{"formula": "Ba2Ga3Si", "sg": "P-6m2", "case": "substitutional copper impurity at the silicon site (Cu_Si), 1 in 4", "xc": "PBEsol", "substitution energy [eV]": 0.8}
{"formula": "Zr3AlS", "sg": "Cmcm", "xc": "HSE06", "DOS within ~0.4 eV of EF [states/eV per atom]": 0.520}
{"formula": "Sc4ZrRh5", "sg": "P4/mmm", "xc": "vdW-DF", "DOS within ~0.2 eV of EF [states/eV per atom]": 0.546}
{"formula": "AlO3Y", "sg": "Pnma", "case": "substitutional lanthanum impurity at the yttrium site (La_Y), 1 in 8", "xc": "HSE06", "substitution energy [eV]": 0.6}
{"formula": "MoSTe3Ti", "sg": "P3m1", "case": "neutral antisite sulfur on the molybdenum sublattice (S_Mo), 54-atom cell", "xc": "r2SCAN+rVV10", "remark": "doubtful", "total spin moment ms of the cell [μ_B]": 0.258, "largest single-site spin moment (m_max) [μ_B]": 0.334}
{"formula": "Y8P3S4", "sg": "C2/m", "xc": "r2SCAN", "DOS within ~0.4 eV of EF [states/eV per atom]": 0.351}
{"formula": "(110) half-Heusler GeNiTi surface", "case": "9.9 Å film", "xc": "HSE06", "theoretical electronic band gap [eV]": 0.3}
{"formula": "Ba4H3N3Sr2", "sg": "C2/m", "xc": "HSE06", "bulk modulus B [GPa]": 35}